{"compound": "NaCd2InSeS3", "space_group": "Cm", "method": "DFT-HSE06", "formation enthalpy [eV/atom]": -0.85}
{"compound": "HgSn2ZnTe4", "space_group": "#12", "method": "DFT (LDA)", "formation enthalpy [eV/atom]": -0.18}
{"compound": "CsRbNa2TiTe4", "space_group": "P2", "method": "DFT-PBEsol", "formation enthalpy [eV/atom]": -0.88}
{"compound": "CuInTe2", "space_group": "I-42d", "method": "DFT-HSE06", "formation enthalpy [eV/atom]": -0.43, "measured": "formation enthalpy -107.1 kJ/mol"}